- Cu(hfac)2 adsorbed on Al/Cu-terminated η2-CuAl(001) (axes b < c < a), hfac: hexafluoroacetylacetonate: detailed balance with unit sticking on optB88-vdW//rev-vdW-DF2 (remark: the same calculation in rev-vdW-DF2 missed its lab check on binding energies) log10 k_des (s⁻¹) at 200 °C -41.3, log10 k_des (s⁻¹) at 300 °C -30.7, log10 k_des (s⁻¹) at 400 °C -23.4
- atomic F on Rh(100): detailed balance with unit sticking on rev-vdW-DF2 (remark: this method missed its lab check on binding energies) log10 k_des (s⁻¹) at 200 °C -28.0, log10 k_des (s⁻¹) at 300 °C -20.6, log10 k_des (s⁻¹) at 400 °C -15.4